{"formula": "HgMg3S2Te2", "sg": "R3m", "xc": "r2SCANh", "calculated direct band gap [eV]": 1.176}
{"formula": "C4H8N2O3", "sg": "#4", "xc": "optB88-vdW", "calculated direct band gap [eV]": 4.466}
{"formula": "Pb3O4", "sg": "#135", "case": "+2% (100) biaxial strain, out-of-plane dimension fixed", "xc": "HSE06 hybrid DFT", "calculated direct band gap [eV]": 2.083}
{"formula": "Hf2Sn3Se10", "sg": "P-3m1", "case": "on the lattice of Hf2Sn3S10", "xc": "HSE06+D3(BJ)", "calculated direct band gap [eV]": 1.299}
{"formula": "Ga4In3P5As2", "sg": "R3m", "case": "+3% biaxial strain in the (0001) plane, other dimensions held", "xc": "HSE06 hybrid DFT", "calculated direct band gap [eV]": 0.758}
{"formula": "ScSb3Se4TeS", "sg": "#6", "case": "4.5 GPa", "xc": "HSE06+D3", "calculated direct band gap [eV]": 0.775}
{"formula": "Ag2CdGeS3Se", "sg": "#8", "xc": "HSE06 hybrid DFT", "calculated direct band gap [eV]": 1.419, "isotropic shear modulus μ (Hill approximation) [GPa]": 17.86, "Young's modulus E in the Hill approximation [GPa]": 48.33, "Hill-averaged Poisson ratio": 0.353, "longitudinal wave speed c_L in a polycrystal [km/s]": 3.980, "polycrystalline shear wave velocity [km/s]": 1.895}
{"formula": "Zr2Pd2InP", "sg": "#122", "xc": "HSE06 hybrid DFT", "calculated direct band gap [eV]": 0.726, "median ħω of optical transitions [eV]": 2.852}
{"formula": "ordered PtSe0.125S0.875", "sg": "#1", "case": "[010] axis strained by +1.6%, remaining dimensions unchanged", "xc": "GFN1-xTB (tight binding)", "calculated direct band gap [eV]": 0.390}
{"formula": "C3H3BrN2O3", "sg": "#11", "case": "+1% (001) biaxial strain, out-of-plane dimension fixed", "xc": "HISS", "calculated direct band gap [eV]": 4.728}
{"formula": "Ca2CN2H2", "sg": "#164", "xc": "HSE06 hybrid DFT", "calculated direct band gap [eV]": 4.964, "hole conductivity effective mass (directional harmonic mean) [m0]": 1.377, "isotropic shear modulus μ (Hill approximation) [GPa]": 23.37, "Young's modulus E in the Hill approximation [GPa]": 61.79, "stiffness matrix element C11 [GPa]": 93.83, "stiffness matrix element C12 [GPa]": 29.51}
{"formula": "C4H5N3O5", "sg": "#2", "case": "-1.2% equibiaxial strain in (001)", "xc": "HSE06+D3(BJ)", "calculated direct band gap [eV]": 3.862}